DFT results

We ran GGA-PBE on Y2NH2 (space group P-3m1) (wavelength: 633, thickness: 10) and found that its lowest principal plasma energy is 3.50 eV, its reflectivity at 633 nm is 26 %, its negative of the ratio of the real to the imaginary part of the permittivity at 633 nm is 0.00, its CIE L* is 56, its colour coordinate a* is 7 and its b* value is -9. We ran r2SCAN meta-GGA on CaCdSn (space group P-62m) and found that its energy width of the hyperbolic regime is 0.00 eV, its CIELAB chroma C*_ab is 3, its CIE L* is 82, its colour coordinate a* is 1, its b* value is 3 and its flat-surface solar absorptance is 43 %.